Calculated properties

Zn₃GeO₄ (R3m), (112̄0)-oriented surface, 5.1 Å film | PBEsol+D3(BJ) (remark: doubtful: it includes the strain energy of another functional's geometry) | surface energy 1.02 J/m2
TiPdSi2 (Pmn21) | optB88-vdW | density of states within about 0.2 eV of the Fermi level 0.438 states/eV per atom
B19 MoIr (Pmma), (1 0 0)-oriented surface, 11.1 Å film | r²SCAN+rVV10 | density of states within about 0.2 eV of the Fermi level 0.823 states/eV per atom
In2Al2P2SbAs (Pm) | DFT-PBEsol | energy of mixing from InAlPAs and InAlPSb in the Pm structure -4.804 meV/atom